{"compound": "Cu2GeSnY2", "space_group": "#156", "system": "neutral tin-site vacancy (V_Sn), 24-atom cell", "method": "r2SCAN", "average outward relaxation of the first-neighbor shell around the defect [Å]": -0.027, "maximum host-atom displacement [Å]": 0.323}
{"compound": "As8Te3", "space_group": "#12", "system": "neutral arsenic-site vacancy (V_As) (site 4 of 4), 33-atom cell, Te-rich", "method": "rev-vdW-DF2", "formation energy E_f [eV]": 1.64}